Simulation summary

At the PBEsol level, Pb2TlCsF6 (R3, rhombohedral) shows a formation energy of -2.3 eV/atom.
According to PBEsol, Ga3AlN2As2 (P3m1) has a formation energy of -0.2 eV/atom.
At the PBE level, Er2Mn3As4 (P21/c) shows a formation energy of -0.6 eV/atom.
According to PBE, RbTe2O6 (Fd-3m) has a formation energy of -1.1 eV/atom.